Calculated properties

According to RPBE, Mg_Al at the Σ5 (310)[001] STGB of CsCl-type IrAl (1 solute atom per 0.85 nm²) (remark: not checked against measurements) has an energy of the solute at its most stable segregation site minus that on a substitutional site in bulk IrAl of -0.01 eV.